Computed values

HSE06 with spin–orbit coupling run on BaCaMgTe3 (Cmcm) finished: undoped conductivity over relaxation time (900 K) = 2.5e-05 ×10¹⁸ per Ω m s
HSE06 with spin–orbit coupling run on marcasite-type osmium ditelluride finished: undoped conductivity over relaxation time (600 K) = 0.00017 ×10¹⁸ per Ω m s, undoped conductivity over relaxation time (900 K) = 0.0099 ×10¹⁸ per Ω m s
HSE06 with spin–orbit coupling run on SrAg2SnSe4 (I222) finished: undoped conductivity over relaxation time (c, 300 K) = 2.6e-06 ×10¹⁸ per Ω m s, undoped conductivity over relaxation time (c, 600 K) = 0.0030 ×10¹⁸ per Ω m s, undoped conductivity over relaxation time (c, 900 K) = 0.041 ×10¹⁸ per Ω m s
r2SCAN with spin–orbit coupling run on GST124 (Pbam) (remark: The undoped crystal's own electrons and holes change the coefficient by 10 μV/K or more up to 10¹⁸ per cm³ at 300 K, up to 10²⁰ at 600 K and up to 10²⁰ at 900 K, and the second set's often at heavier doping and lower temperature too. Those values, of which some even have their sign reversed, hang on the gap, and on giving electrons and holes the same relaxation time. r2SCAN usually makes a gap too narrow. HSE06 gives these bands a gap of 0.38 eV) finished: undoped conductivity over relaxation time (a, 300 K) = 0.10 ×10¹⁸ per Ω m s, undoped conductivity over relaxation time (a, 600 K) = 1.6 ×10¹⁸ per Ω m s, undoped conductivity over relaxation time (a, 900 K) = 4.5 ×10¹⁸ per Ω m s, undoped conductivity over relaxation time (b, 300 K) = 0.085 ×10¹⁸ per Ω m s, undoped conductivity over relaxation time (b, 600 K) = 1.2 ×10¹⁸ per Ω m s, undoped conductivity over relaxation time (b, 900 K) = 3.7 ×10¹⁸ per Ω m s
HSE06 with spin–orbit coupling run on PdSi3P2 (P1) finished: undoped conductivity over relaxation time (best conducting, 300 K) = 0.0025 ×10¹⁸ per Ω m s, undoped conductivity over relaxation time (best conducting, 600 K) = 0.25 ×10¹⁸ per Ω m s, undoped conductivity over relaxation time (best conducting, 900 K) = 1.5 ×10¹⁸ per Ω m s, undoped conductivity over relaxation time (second, 300 K) = 0.0021 ×10¹⁸ per Ω m s, undoped conductivity over relaxation time (second, 600 K) = 0.21 ×10¹⁸ per Ω m s, undoped conductivity over relaxation time (second, 900 K) = 1.2 ×10¹⁸ per Ω m s
r2SCAN with spin–orbit coupling run on AgGaTeSe (Cc) (remark: The undoped crystal's own electrons and holes change the coefficient by 10 μV/K or more up to 10¹⁸ per cm³ at 900 K, and the second set's often at heavier doping and lower temperature too. Those values hang on the gap, and on giving electrons and holes the same relaxation time. r2SCAN usually makes a gap too narrow. HSE06 gives these bands a gap of 1.20 eV) finished: undoped conductivity over relaxation time (600 K) = 0.0024 ×10¹⁸ per Ω m s, undoped conductivity over relaxation time (900 K) = 0.050 ×10¹⁸ per Ω m s
r2SCAN with spin–orbit coupling run on AuInS2 (P63/mmc) (remark: The undoped crystal's own electrons and holes change the coefficient by 10 μV/K or more up to 10¹⁸ per cm³ at 900 K, and the second set's often at heavier doping and lower temperature too. Those values hang on the gap, and on giving electrons and holes the same relaxation time. r2SCAN usually makes a gap too narrow. HSE06 gives these bands a gap of 1.82 eV) finished: undoped conductivity over relaxation time (900 K) = 0.0065 ×10¹⁸ per Ω m s
HSE06 with spin–orbit coupling run on Sb2TeS2 (R-3m) finished: undoped conductivity over relaxation time (600 K) = 0.00056 ×10¹⁸ per Ω m s, undoped conductivity over relaxation time (900 K) = 0.033 ×10¹⁸ per Ω m s
r2SCAN with spin–orbit coupling run on YGaTe3 (Ama2) (remark: The undoped crystal's own electrons and holes change the coefficient by 10 μV/K or more up to 10¹⁸ per cm³ at 600 K and up to 10¹⁹ at 900 K, and the second set's often at heavier doping and lower temperature too. Those values hang on the gap, and on giving electrons and holes the same relaxation time. r2SCAN usually makes a gap too narrow. HSE06 gives these bands a gap of 0.84 eV) finished: undoped conductivity over relaxation time (a, 300 K) = 0.00012 ×10¹⁸ per Ω m s, undoped conductivity over relaxation time (a, 600 K) = 0.045 ×10¹⁸ per Ω m s, undoped conductivity over relaxation time (a, 900 K) = 0.40 ×10¹⁸ per Ω m s, undoped conductivity over relaxation time (b, 300 K) = 2.7e-05 ×10¹⁸ per Ω m s, undoped conductivity over relaxation time (b, 600 K) = 0.0085 ×10¹⁸ per Ω m s, undoped conductivity over relaxation time (b, 900 K) = 0.066 ×10¹⁸ per Ω m s
r2SCAN with spin–orbit coupling run on In2GaAlTe4 (C2) (remark: The undoped crystal's own electrons and holes change the coefficient by 10 μV/K or more up to 10¹⁹ per cm³ at 600 K and up to 10²⁰ at 900 K, and the second set's often at heavier doping and lower temperature too. Those values, of which some even have their sign reversed, hang on the gap, and on giving electrons and holes the same relaxation time. r2SCAN usually makes a gap too narrow. HSE06 gives these bands a gap of 0.70 eV) finished: undoped conductivity over relaxation time (best conducting, 300 K) = 0.0010 ×10¹⁸ per Ω m s, undoped conductivity over relaxation time (best conducting, 600 K) = 0.34 ×10¹⁸ per Ω m s, undoped conductivity over relaxation time (best conducting, 900 K) = 2.9 ×10¹⁸ per Ω m s, undoped conductivity over relaxation time (second, 300 K) = 0.00028 ×10¹⁸ per Ω m s, undoped conductivity over relaxation time (second, 600 K) = 0.079 ×10¹⁸ per Ω m s, undoped conductivity over relaxation time (second, 900 K) = 0.65 ×10¹⁸ per Ω m s
r2SCAN with spin–orbit coupling run on BaAu2SiS4 (I222) finished: undoped conductivity over relaxation time (600 K) = 5e-05 ×10¹⁸ per Ω m s, undoped conductivity over relaxation time (900 K) = 0.0035 ×10¹⁸ per Ω m s
r2SCAN with spin–orbit coupling run on Cs2PtC2 (P-3m1) (remark: The undoped crystal's own electrons and holes change the coefficient by 10 μV/K or more up to 10¹⁸ per cm³ at 900 K, and the second set's often at heavier doping and lower temperature too. Those values hang on the gap, and on giving electrons and holes the same relaxation time. r2SCAN usually makes a gap too narrow. HSE06 gives these bands a gap of 1.53 eV) finished: undoped conductivity over relaxation time (600 K) = 0.0014 ×10¹⁸ per Ω m s, undoped conductivity over relaxation time (900 K) = 0.055 ×10¹⁸ per Ω m s
r2SCAN with spin–orbit coupling run on Cu2ZnGeTe4 (I-4) (remark: The undoped crystal's own electrons and holes change the coefficient by 10 μV/K or more up to 10²⁰ per cm³ at 300 K, up to 10²⁰ at 600 K and up to 10²⁰ at 900 K, and the second set's often at heavier doping and lower temperature too. Those values, of which some even have their sign reversed, hang on the overlap, and on giving electrons and holes the same relaxation time. r2SCAN can close a real gap. HSE06 gives these bands a gap of 0.37 eV) finished: undoped conductivity over relaxation time (300 K) = 3.7 ×10¹⁸ per Ω m s, undoped conductivity over relaxation time (600 K) = 6.0 ×10¹⁸ per Ω m s, undoped conductivity over relaxation time (900 K) = 9.1 ×10¹⁸ per Ω m s
r2SCAN with spin–orbit coupling run on TlPd3O4 (Fm-3m) (remark: The undoped crystal's own electrons and holes change the coefficient by 10 μV/K or more up to 10¹⁸ per cm³ at 900 K, and the second set's often at heavier doping and lower temperature too. Those values hang on the gap, and on giving electrons and holes the same relaxation time. r2SCAN usually makes a gap too narrow. HSE06 gives these bands a gap of 1.96 eV) finished: undoped conductivity over relaxation time (600 K) = 4.8e-05 ×10¹⁸ per Ω m s, undoped conductivity over relaxation time (900 K) = 0.0045 ×10¹⁸ per Ω m s
HSE06 with spin–orbit coupling run on CuAlTeS (I212121) finished: undoped conductivity over relaxation time (a, 900 K) = 0.00020 ×10¹⁸ per Ω m s, undoped conductivity over relaxation time (b, 900 K) = 0.00019 ×10¹⁸ per Ω m s, undoped conductivity over relaxation time (c, 900 K) = 0.00016 ×10¹⁸ per Ω m s
r2SCAN with spin–orbit coupling run on AgAuS (P21/m) (remark: The undoped crystal's own electrons and holes change the coefficient by 10 μV/K or more up to 10¹⁸ per cm³ at 600 K and up to 10¹⁹ at 900 K, and the second set's often at heavier doping and lower temperature too. Those values, of which some even have their sign reversed, hang on the gap, and on giving electrons and holes the same relaxation time. r2SCAN usually makes a gap too narrow. HSE06 gives these bands a gap of 0.75 eV) finished: undoped conductivity over relaxation time (300 K) = 0.0012 ×10¹⁸ per Ω m s, undoped conductivity over relaxation time (600 K) = 0.12 ×10¹⁸ per Ω m s, undoped conductivity over relaxation time (900 K) = 0.68 ×10¹⁸ per Ω m s
HSE06 with spin–orbit coupling run on InSe3 (P1) finished: undoped conductivity over relaxation time (900 K) = 0.0018 ×10¹⁸ per Ω m s
r2SCAN with spin–orbit coupling run on La3TiP5 (P63/mcm) (remark: The undoped crystal's own electrons and holes change the coefficient by 10 μV/K or more up to 10²¹ per cm³ at 300 K, up to 10²¹ at 600 K and up to 10²¹ at 900 K, and the second set's often at heavier doping and lower temperature too. Those values hang on the overlap, and on giving electrons and holes the same relaxation time. r2SCAN can close a real gap. HSE06 gives these bands no gap) finished: undoped conductivity over relaxation time (300 K) = 230 ×10¹⁸ per Ω m s, undoped conductivity over relaxation time (600 K) = 220 ×10¹⁸ per Ω m s, undoped conductivity over relaxation time (900 K) = 220 ×10¹⁸ per Ω m s
HSE06 with spin–orbit coupling run on kesterite Cu2BeSnSe4 finished: undoped conductivity over relaxation time (a, 600 K) = 8.5e-05 ×10¹⁸ per Ω m s, undoped conductivity over relaxation time (a, 900 K) = 0.0067 ×10¹⁸ per Ω m s, undoped conductivity over relaxation time (c, 600 K) = 7.1e-05 ×10¹⁸ per Ω m s, undoped conductivity over relaxation time (c, 900 K) = 0.0054 ×10¹⁸ per Ω m s
HSE06 with spin–orbit coupling run on WMoSe4 (P-3m1) finished: undoped conductivity over relaxation time (900 K) = 0.0040 ×10¹⁸ per Ω m s
HSE06 with spin–orbit coupling run on Sr2SnSbP (P21/m) finished: undoped conductivity over relaxation time (best conducting, 600 K) = 0.0050 ×10¹⁸ per Ω m s, undoped conductivity over relaxation time (best conducting, 900 K) = 0.12 ×10¹⁸ per Ω m s, undoped conductivity over relaxation time (second, 600 K) = 0.0018 ×10¹⁸ per Ω m s, undoped conductivity over relaxation time (second, 900 K) = 0.042 ×10¹⁸ per Ω m s, undoped conductivity over relaxation time (third, 600 K) = 0.00073 ×10¹⁸ per Ω m s, undoped conductivity over relaxation time (third, 900 K) = 0.017 ×10¹⁸ per Ω m s
r2SCAN with spin–orbit coupling run on Ge2As2Te5 (P-3m1) (remark: The undoped crystal's own electrons and holes change the coefficient by 10 μV/K or more up to 10¹⁸ per cm³ at 300 K, up to 10¹⁹ at 600 K and up to 10²⁰ at 900 K, and the second set's often at heavier doping and lower temperature too. Those values hang on the gap, and on giving electrons and holes the same relaxation time. r2SCAN usually makes a gap too narrow. HSE06 gives these bands a gap of 0.37 eV) finished: undoped conductivity over relaxation time (a, 300 K) = 0.12 ×10¹⁸ per Ω m s, undoped conductivity over relaxation time (a, 600 K) = 2.5 ×10¹⁸ per Ω m s, undoped conductivity over relaxation time (a, 900 K) = 8.9 ×10¹⁸ per Ω m s, undoped conductivity over relaxation time (c, 300 K) = 0.062 ×10¹⁸ per Ω m s, undoped conductivity over relaxation time (c, 600 K) = 1.2 ×10¹⁸ per Ω m s, undoped conductivity over relaxation time (c, 900 K) = 4.7 ×10¹⁸ per Ω m s
r2SCAN with spin–orbit coupling run on CuGaTeSe (Cc) (remark: The undoped crystal's own electrons and holes change the coefficient by 10 μV/K or more up to 10¹⁹ per cm³ at 900 K, and the second set's often at heavier doping and lower temperature too. Those values hang on the gap, and on giving electrons and holes the same relaxation time. r2SCAN usually makes a gap too narrow. HSE06 gives these bands a gap of 1.26 eV) finished: undoped conductivity over relaxation time (best conducting, 300 K) = 6.9e-06 ×10¹⁸ per Ω m s, undoped conductivity over relaxation time (best conducting, 600 K) = 0.0082 ×10¹⁸ per Ω m s, undoped conductivity over relaxation time (best conducting, 900 K) = 0.11 ×10¹⁸ per Ω m s, undoped conductivity over relaxation time (second, 300 K) = 6.2e-06 ×10¹⁸ per Ω m s, undoped conductivity over relaxation time (second, 600 K) = 0.0073 ×10¹⁸ per Ω m s, undoped conductivity over relaxation time (second, 900 K) = 0.10 ×10¹⁸ per Ω m s
r2SCAN with spin–orbit coupling run on SrBi2O6 (P63/mcm) finished: undoped conductivity over relaxation time (900 K) = 0.00029 ×10¹⁸ per Ω m s